Nb4Se8V [P63/mmc, hexagonal] by DFT-r2SCAN -> bulk modulus B0 74 GPa
CuRu63 [Fmm2, orthorhombic] by DFT-PBEsol -> bulk modulus B0 345 GPa
In2Se3 (indium(III) selenide) [P-3m1, trigonal] by r²SCAN+rVV10 -> energy of exfoliation 18.1 meV Å⁻²
Ca3PdGe3 [Cmcm], (021) surface by DFT-r2SCAN (remark: on (021), next to Ca and Pd) -> DFT-r2SCAN energy of side-by-side H2 dissociation products -0.34 eV